DFT results

transition-state theory on r²SCAN+rVV10 (no better than guessing on published processes) run on clean TiN(100) vs. amorphous Si3N4 (4.3 NH2/nm², 4.3 NH/nm²), initial uptake of tricarbonyl(trimethylenemethane)ruthenium after the inhibitor aniline (100 Pa; a layer with a one-molecule gap in each cell wherever it stays), at 10 Pa precursor (remark: this method missed its lab check on sticking probabilities; first steps on ideal surfaces, not a film's selectivity; one patch of a glass that a learned potential made; the limits are for a further step that takes 1 s or no time; the slab has a lower form; this approach missed its lab check on selectivity; uptake on TiN(100) is rough) finished: lower limit of the base-10 logarithm of the rate of uptake on TiN(100) relative to that on Si3N4 at 150 °C = -9.2, lower limit of the base-10 logarithm of the rate of uptake on TiN(100) relative to that on Si3N4 at 250 °C = -9.9, lower limit of the base-10 logarithm of the rate of uptake on TiN(100) relative to that on Si3N4 at 350 °C = -10.4, upper bound on log10(r_TiN(100)/r_Si3N4) at 150 °C = 4.9, upper bound on log10(r_TiN(100)/r_Si3N4) at 250 °C = 5.3, upper bound on log10(r_TiN(100)/r_Si3N4) at 350 °C = 4.1
ωB97M-V//ωB97X-D3(BJ) run on gas-phase ligand exchange Pt(MeCp)(CH3)3 + BH3 → PtH(MeCp)(CH3)2 + BH2CH3 finished: Eckart tunneling coefficient of the highest-lying transition state at 100 °C = 1, Eckart tunneling coefficient of the highest-lying transition state at 200 °C = 1, Eckart tunneling coefficient of the highest-lying transition state at 300 °C = 1, Eckart tunneling coefficient of the highest-lying transition state at 400 °C = 1
HSE06 run on 4H-SiC (P63mc), Al on Si's site, on the hexagonal site of Si, net spin 1 μB at charge 0 and 0 μB at charge -1 (remark: such values missed their lab check) finished: emission linewidth at 0 K for electron capture by the 0 charge state = 0.36 eV
r²SCAN+rVV10//rev-vdW-DF2 run on NH2 adsorbed on Mo(321) precovered with 7.2 F per nm², 1.11 nm² cell (remark: the same calculation in rev-vdW-DF2 missed its lab check on clean surfaces) finished: formation energy referenced to gas-phase NH3 and H2 = -1.32 eV, coverage-induced change in adsorption energy from the clean surface (positive if weaker) = 0.54 eV
RPBE//rev-vdW-DF2 run on chain-C6 adsorbed on Al/Sc-terminated Al3Sc(111), chain-C6: a chain of bare carbon atoms (remark: the same calculation in rev-vdW-DF2 missed its lab check) finished: formation energy referenced to gas-phase CH4 and H2 = 11.81 eV
ωB97X-D3(BJ) run on gaseous Rh(acac)(chd), name: (acetylacetonato)(1,3-cyclohexadiene)rhodium finished: zero-point vibrational energy (ZPVE) = 6.544 eV
HSE06 on r²SCAN+rVV10 geometries run on rock salt Al0.75Sc0.25N with Zn on 6.25% of the cation sites and compensating vacancies on 2.08% of the N sites, stress-free, one quasi-random Al33Sc12Zn3N47 cell (remark: this method missed its lab check) finished: calculated Eg (counting any defect levels) = 1.72 eV
transition-state theory on r²SCAN+rVV10 (no better than guessing on published processes) run on bare W(110) versus amorphous Si3N4 with 4.3 NH2 and 4.3 NH per nm², initial uptake of MoCl5 after the inhibitor butanoic acid (100 Pa; a layer with a one-molecule gap in each cell wherever it stays), precursor at 10 Pa (remark: this method missed its lab check on sticking probabilities; first steps on ideal surfaces, not a film's selectivity; one patch of a glass that a learned potential made; the slab has a lower form; this approach missed its lab check on selectivity; uptake on Si3N4 is rough; uptake on W(110) is rough) finished: log10 of the uptake rate ratio of W(110) to Si3N4 at 250 °C = 9.9, log10 of the uptake rate ratio of W(110) to Si3N4 at 400 °C = 8.8
r²SCAN-D4//ωB97X-D3(BJ) run on gaseous Ir(hfac)(C2H4)2, name: bis(ethylene)(hexafluoroacetylacetonato)iridium (remark: not checked against measurements) finished: vertical ionization potential = 7.79 eV, adiabatic ionisation potential (AIP) = 7.65 eV, EA_v = 1.47 eV, adiabatic electron affinity = 1.98 eV, anion vertical detachment energy = 2.18 eV
PBEsol ΔSCF on r²SCAN+rVV10 geometries run on bare W(110) slab, C atom (in C4H10Ga; bonded to 2 H, C and Ga, and to W of the surface) of reacted GaEt3 (split into C4H10Ga (on W) and C2H5 (on W)), at a coverage of 0.88/nm² (remark: its lab check passed, but had no case like this; other products may be lower) finished: C 1s binding energy (referenced to the Fermi level, calibrated to one measured line) = 283.76 eV
PBEsol on HSE06 geometries run on theta-aluminum(III) oxide, Al vacancy defect (Vac_Al), charge -2, spin 1/2, on the Al site with 4 O at a mean 1.77 Å, about Cs symmetry, nucleus: Al with 4 O at 1.75 to 1.80 Å, 3.13 Å from the atom with the most spin, mean of 2 alike (remark: the isotropic part lacks core polarization) finished: a_iso(²⁷Al) = -1.45 MHz, ²⁷Al anisotropic hyperfine constant b (A∥ = a + 2b) = 0.49 MHz
LAK run on Al in place of Si in the a-SiO2 stack between TiN(001) electrodes, with an added 1.7 O/nm², at interface 1, 2.1 Å away from the last atomic plane of the electrode, bonded to 1×N and 3×O, 8.6×10¹³ cm⁻² (remark: one site in one model) finished: defect-induced gain in Bader electrons of the electrode = -0.59, Q_Bader(Al) = 2.57 e
r²SCAN+rVV10 run on (Mg, Sn)-codoped w-AlN with Mg on 4.17% and Sn on 4.17% of cation sites, single-domain, fully relaxed Al44Mg2Sn2N48 supercell, one special quasi-random structure (remark: not checked against measurements) finished: stiffness tensor element c11 = 388 GPa, stiffness tensor element c12 = 137 GPa, stiffness tensor element c13 = 106 GPa, stiffness tensor element c33 = 364 GPa, stiffness tensor element c44 = 115 GPa
ωB97M-V/SMD//B3LYP-D4 run on second transition state in the aqueous cleavage of the Si-O bond of Si(OH)3-OC2H5 (a cluster model of deposited SiO2) by acid hydrolysis with H3O⁺, 3 further explicit waters, etchant at 1 mol/L, associative path; at this point: Si-O breaks and H transfer finished: Wiberg index of the scissile Si–O bond to the leaving group = 0.31, IAO atomic charge at the Si centre = 1.90 e, IAO atomic charge on the departing O atom = -0.57 e
r²SCAN+rVV10 run on single K atom on freestanding 1T-HfS2 monolayer with one S vacancy in the top S layer (remark: this method missed its lab check) finished: penetration transition-state energy vs. free atom = 2.07 eV, energy of the penetration transition state referenced to bulk K = 2.99 eV, ETS for penetration vs. adatom on the pristine sheet = 4.87 eV
transition-state theory on ωB97M-V//r²SCAN+rVV10 run on Si0.5Ge0.5(100)-(2×1), with one H on each dimer atom, reaction Ge-H* + SiH4 → Ge-SiH3* + H2, 1.22 nm² cell, gas at 10 Pa (remark: not checked against measurements; one random arrangement of the alloy) finished: log10 k_des (k_des in s⁻¹) for the gaseous product at 250 °C = 12.5
r²SCAN run on IrAl intermetallic (Pm-3m), isolated 0.64 nm thick (110) slab, 3 monolayers, 300 K, transport along [1-10] (remark: not checked against measurements) finished: width-normalised ballistic conductance for a chemical potential shift of -0.2 eV = 7.19 G₀/nm, width-normalised ballistic conductance for a chemical potential shift of -0.1 eV = 7.14 G₀/nm, width-normalised ballistic conductance for a chemical potential shift of +0.1 eV = 6.51 G₀/nm, width-normalised ballistic conductance for a chemical potential shift of +0.2 eV = 6.54 G₀/nm
r²SCAN run on ZrO2:Mg (Pca2₁, 3.12% cation-site substitution, 1.56% of O sites vacant for charge balance), (001) film, εxx = εyy = -2%, single SQS cell (Zr31MgO63) (remark: not checked against measurements) finished: mean strain-clamped static permittivity, electronic plus ionic = 24.1, ε⊥ (static, normal to the film plane, fixed strain) = 27.6, ε∞ (mean) = 4.97, εaa(0) at fixed strain, a being the long axis = 20.3, clamped static relative permittivity along b = 24.4, clamped static relative permittivity along the polar axis c = 27.6
DD-r²SCAN run on β-gallium sesquioxide, Ga vacancy defect (Vac_Ga), at the Ga site with 4 O neighbors (average distance 1.84 Å), spin moment 2 μB in the -1 charge state and 1 μB in the -2 charge state, with the -1 charge state in a metastable structure (remark: one charge is never the lowest (negative U)) finished: trap level Et − Ev (2-/-) = 2.32 eV, trap depth Ec − Et (2-/-) = 3.22 eV
HSE06 + Boltzmann transport with a constant mean free path run on beta-tantalum hemihydride, r2SCAN-relaxed structure, a < b < c (remark: the same calculation in r2SCAN missed its lab check) finished: ordinary RH (B ∥ a, B → 0, 295 K) = 2.98 ×10⁻¹⁰ m³/C, low-field Hall coefficient R0 for H ∥ b at T = 295 K = 1.54 ×10⁻¹⁰ m³/C, low-field ordinary Hall coefficient RH at 295 K for B ∥ c = 0.906 ×10⁻¹⁰ m³/C, ordinary Hall coefficient R0 in the weak-field limit at 295 K, averaged over directions (negative for electron-like carriers) = 1.81 ×10⁻¹⁰ m³/C
r²SCAN+rVV10 run on monoclinic Hf0.5Zr0.5O2 (P21/c) alloyed with Ge and Ti at 6.25% and 6.25% of the metal sites, respectively, unstressed, disorder represented by a single Hf14Zr14Ge2Ti2O64 quasirandom cell finished: lattice angle β = 98.7 degrees, crystal volume per cation-sublattice site = 34.17 Å3
HSE06 on r²SCAN geometries run on gallium zinc oxide (amorphous, 5 Ga per 1 Zn), Ga atom (neighbours O at 1.86, 1.92, 1.92 and 1.94 Å; nearest metal Ga at 2.83 Å; 2.12 Å from the defect) at an O vacancy (charge +1; the missing O was bonded to 3 Ga and 1 Zn; nearest metals Ga at 1.7 Å, Ga at 2.1 Å, Ga at 2.1 Å, Zn at 2.7 Å and Ga at 3.5 Å) (remark: not checked against measurements; a learned potential made the glass; this method's Ga and In couplings were 30 to 70% too small in two measured radicals; the isotropic part lacks core polarization; this form is never the stable one in HSE06) finished: Fermi contact term of the ⁶⁹Ga nucleus = 210 MHz, ⁶⁹Ga hyperfine tensor eigenvalue closest to zero = 180 MHz, ⁶⁹Ga hyperfine principal value (intermediate in magnitude) = 184 MHz, principal ⁶⁹Ga hyperfine coupling constant of largest magnitude = 268 MHz
r²SCAN+rVV10 run on GaEt3 adsorbed on bare CoSi2(111), ending in a Si-Co-Si trilayer, coverage 0.91 per nm², intact (remark: at best metastable, as a reacted form is lower in r2SCAN+rVV10) finished: shortest Ga(adsorbate)-Co(surface) bond length = 3.05 Å, maximum adsorption-induced Ga–C bond length change = 0.043 Å
HSE06 on r²SCAN geometries run on amorphous oxide with a metal composition of In:Ga:Zn = 5:1:3, In atom (bonded to 5 O; 3.78 Å from the defect) at interstitial H (charge -1; as H on metal; nearest metals In at 1.9 Å, In at 2.1 Å, Ga at 2.2 Å, Zn at 3.0 Å and Zn at 3.1 Å) (remark: such values missed their lab check, which had only other elements; a learned potential made the glass; usually not the lowest form at this charge) finished: ¹¹⁵In C_Q = 242 MHz
HSE06 run on α-quartz silicon(IV) oxide, Si-site As next to an O vacancy defect (As_Si–Vac_O), overall spin moment 0 μB when the defect charge is +1, 1 μB when it is 0, metastable arrangement when it is 0 finished: trap level Et − Ev (0/+) = 5.13 eV, trap depth Ec − Et (0/+) = 2.70 eV
LAK run on delta-Ni3Ta, at the r2SCAN equilibrium geometry, lattice constants ordered a < c < b finished: areal ballistic conductance for transport normal to the (001) plane = 0.324 ×10¹⁵ S/m², areal ballistic conductance for transport normal to the (100) plane = 0.591 ×10¹⁵ S/m², areal ballistic conductance for transport normal to the (010) plane = 0.674 ×10¹⁵ S/m², areal ballistic conductance for transport normal to the (110) plane = 0.587 ×10¹⁵ S/m², areal ballistic conductance for transport normal to the (101) plane = 0.520 ×10¹⁵ S/m², areal ballistic conductance for transport normal to the (011) plane = 0.530 ×10¹⁵ S/m²
LAK on r²SCAN geometries run on amorphous oxide with a metal composition of In:Ga:Zn = 4:1:1, O atom (bonded to 2 In and 1 Ga; to 3 In and 1 Ga without the defect; 3.72 Å from the defect) at interstitial H (charge -1; as a hydroxyl; nearest metals Ga at 2.4 Å, In at 2.6 Å, In at 2.7 Å, In at 2.8 Å and In at 3.2 Å) (remark: such values missed their lab check; a learned potential made the glass; metals trap two of the electrons, and in HSE06 such forms are almost never as stable as charge +1; includes a lasting rearrangement of the glass) finished: NQCC C_Q for ¹⁷O = 4.55 MHz
ωB97M-V//ωB97X-D3(BJ) run on the gas-phase dissociation GaCl2(NH2) → GaCl2 + NH2 (remark: not checked against measurements) finished: bond dissociation energy D_0 = 3.67 eV
r²SCAN run on m-hafnium(IV) oxide, O-site C next to Hf-site Zr (C_O–Zr_Hf), -2 charge state, on the oxygen site with 4 hafnium neighbors between 2.14 and 2.25 Å (remark: such values missed their lab check) finished: O 1s BE(defective) − BE(pristine), initial state only, single atom, higher-valued of 2 kinds of site at 3.2 Å from the defect centre = -0.48 eV, initial-state shift in O 1s core-electron binding energy (ΔCEBE) from its perfect-crystal value, for a single atom 3.4 Å from the defect center = -0.49 eV, initial-state shift in O 1s core-electron binding energy (ΔCEBE) from its perfect-crystal value, for a single atom 3.5 Å from the defect center = -0.43 eV, initial-state shift in O 1s core-electron binding energy (ΔCEBE) from its perfect-crystal value, for a single atom 3.9 Å from the defect center = -0.38 eV, initial-state shift in O 1s core-electron binding energy (ΔCEBE) from its perfect-crystal value, for a single atom 4.6 Å from the defect center = -0.60 eV
ωB97M-V//ωB97X-D3(BJ) run on intermediate in the gas-phase ligand-exchange reaction Ta(CH3)3Cl2 + BH3 → TaH(CH3)3Cl + BH2Cl, singlet, with both the reactant and the product bonds (remark: not checked against measurements) finished: ΔH(298 K) relative to separated reactants = -74.0 kJ/mol
RPBE//rev-vdW-DF2 run on Ru(CH3C(CH)CHC(CH2)CH3) adsorbed on Ru(0001) (remark: the same calculation in rev-vdW-DF2 missed its lab check) finished: E_form (ref. Ru(s), CH4(g), H2(g)) = 8.44 eV
PBEsol + Boltzmann transport with a constant mean free path run on Hf3Te2 (I4/mmm), r2SCAN structure (remark: not checked against measurements; without dispersion, so weakly bound layers or chains may lie too far apart) finished: transverse Lorentz-force magnetoresistance Δρ/ρ (mean over three axes, B × MFP = 100 T nm) = 1.1 %, transverse Lorentz-force magnetoresistance Δρ/ρ (mean over three axes, B × MFP = 1000 T nm) = 42 %, orbital LMR at B × MFP = 100 T nm (mean of three axes) = 0.33 %, orbital LMR at B × MFP = 1000 T nm (mean of three axes) = 13 %